DFT results

According to PBEsol, BaCu$_2$ (P6/mmm, #191) has an electronic density of states near the Fermi level (within about 0.2 eV) of 0.433 states/eV per atom, a mean magnitude of the group velocity on the Fermi surface of 5.347 10⁵ m/s, a G$_{VRH}$ of 20.57 GPa, a Young's modulus E in the Hill approximation of 53.69 GPa, a single-crystal elastic constant C11 of 78.29 GPa and a single-crystal elastic constant C12 of 37.51 GPa. According to PET-OMat-S+D3(BJ) (machine-learned potential), CsSrP (P4/nmm, #129) has a single-crystal elastic constant C44 of 4.17 GPa, an isotropic Poisson ratio (VRH) of 0.317, a speed of sound (longitudinal, polycrystalline) of 2.918 km/s, an aggregate shear-wave velocity V$_S$ of 1.512 km/s and a Debye characteristic temperature from elastic data of 150.1 K. At the r2SCAN level, zinc indium selenide (ZnIn$_2$Se$_4$) (P$\bar{4}$2m, #111) (+2% biaxial strain in (001), no Poisson relaxation) (remark: without LO-TO splitting) shows a highest phonon wavenumber at q = 0 (without LO–TO splitting) of 204 cm-1. According to HSE06, MgBi2HfO6 (R3) has a calculated minimum vertical band gap of 4.453 eV. According to r²SCAN+D3(BJ)-ATM, Sc$_2$SeS$_2$ (Pm, #6) has a mean electronic dielectric constant ε$_∞$ of 7.076 and a polarization-averaged long-wavelength refractive index of 2.660. According to M06-SX, ZrPbTeSe6 (Cm) has a calculated energy band gap of 0.0 eV. According to MACE-MPA-0 (machine-learned potential), CaZrSiGeO$_7$ (P1, #1) has a Debye characteristic temperature from elastic data of 530.7 K. At the optPBE-vdW level, high-pressure clinoenstatite (magnesium metasilicate) (pressurized to 8 GPa) shows a lowest optical-branch frequency at the BZ center (negative for an imaginary mode) of 168.3 cm-1. At the PET-OMat-S+D3(BJ) (machine-learned potential) level, CsIrTe$_2$ (R$\bar{3}$m, #166) shows a volume of 30 A^3/atom. At the LDA level, Ag2BaSrSb2 (P-4m2) shows an electron band mass of 0.07 m0. At the vdW-DF2 level, LaAuOS (Cmme, #67) shows a hole effective mass (harmonic mean over directions) of 0.426 m0, a G$_{VRH}$ of 26.66 GPa, a Young's modulus E in the Hill approximation of 70.82 GPa, an isotropic Poisson ratio (VRH) of 0.328 and a speed of sound (longitudinal, polycrystalline) of 3.736 km/s. At the r2SCAN level, CaMgZn$_2$Al (I$\bar{4}$m2, #119) (+1.5% biaxial strain in (001), no Poisson relaxation) shows a lowest optical-branch frequency at the BZ center (negative for an imaginary mode) of 102.0 cm-1. At the r2SCAN level, BaYPt$_2$ (P4/mmm, #123) shows a formation enthalpy of -1.1 eV atom⁻¹. At the r2SCAN level, InAl3Sb4 (Amm2) shows a theoretical density of 4.592 g/cm³, an average nearest-neighbour interatomic distance of 2.693 Å, an a of 4.438 Å, a unit cell dimension b of 8.874 Å, a c of 12.54 Å and an average Sb-site bond length (4 nearest neighbors) of 2.717 Å. According to HSE06, ZrSn$_2$CuN (P4/mmm, #123) has a formation enthalpy of 0.1 eV atom⁻¹. According to PBEsol+DMFT, Co$_4$Rh (I4/m, #87) (-1% equibiaxial strain in (001)) has a maximum long-time d-shell magnetic moment in the paramagnetic phase of 0.822 μB, a largest equal-time local magnetic moment of any d shell of 1.661 μB and a quasiparticle mass enhancement of 2.295.